{"formula": "product-side complex on the gas-phase ligand-exchange pathway from RhCl₃ + Ga(CH₃)₃ to Rh(CH₃)Cl₂ + Ga(CH₃)₂Cl", "case": "singlet spin state", "xc": "PW6B95-D3(BJ)//ωB97X-D3(BJ)", "remark": "not checked against measurements; a ground state's spin is unsure", "enthalpy minus the summed enthalpies of the isolated reactants, all at 298 K [kJ/mol]": -305.0}